r2SCAN+rVV10 predicts that one HCl molecule on free-standing monolayer h-BN with a ten-atom hole (two fused rings) whose 8 rim atoms each carry one H (penetration transition state, optimized defect has two distinct faces, one denoted upper) has a shortest distance from the molecule's H to the sheet's H of 1.95 Å, a Cl-H bond length in the molecule of 1.286 Å, a widening of the opening (mean in-plane move of the nearest atoms away from the guest) of 0.09 Å, a largest displacement of an atom of the sheet of 1.30 Å, a deformation energy of the sheet of 0.25 eV and a net spin moment of 0.00 μB.